DFT results

Within r²SCAN, YNi2Al3 (space group P6/mmm) is found to have a resistivity at 300 K with current parallel to a of 20 μΩ-cm and a ρ (I ∥ c) at 300 K of 9.5 μΩ-cm.
Ti3GaC2 (space group P63/mmc) was studied in r²SCAN, where its resistivity at 300 K with current parallel to a equals 14 μΩ-cm and its ρ (I ∥ c) at 300 K equals 72 μΩ-cm.
Within r²SCAN, Ag4BaMg6 (space group #187) is found to have a resistivity at 300 K with current parallel to a of 31 μΩ-cm and a ρ (I ∥ c) at 300 K of 15 μΩ-cm.
Within r²SCAN, CoGe2Y (space group #63) is found to have a resistivity at 300 K with current parallel to a of 18 μΩ-cm, a b-axis resistivity at 300 K of 61 μΩ-cm and a ρ (I ∥ c) at 300 K of 14 μΩ-cm.
Within PBEsol with spin–orbit coupling, YPtIn (space group P-62m) is found to have a resistivity at 300 K with current parallel to a of 74 μΩ-cm and a ρ (I ∥ c) at 300 K of 29 μΩ-cm.
TiNiSi-type AlPdY was studied in r²SCAN, where its resistivity at 300 K with current parallel to a equals 32 μΩ-cm, its b-axis resistivity at 300 K equals 26 μΩ-cm and its ρ (I ∥ c) at 300 K equals 55 μΩ-cm.
MnRhTi2 (space group #123) was studied in r²SCAN, where its resistivity at 300 K with current parallel to a equals 10 μΩ-cm and its ρ (I ∥ c) at 300 K equals 14 μΩ-cm.
Within r²SCAN, LiRh2Si2 (space group #127) is found to have a resistivity at 300 K with current parallel to a of 25 μΩ-cm and a ρ (I ∥ c) at 300 K of 26 μΩ-cm.